Calculated properties

orthorhombic cobalt silicide Co3Si (Cmcm, No. 63), (001) facet, 3.6 Å slab | DFT (PBEsol) | surface energy 2.81 J/m2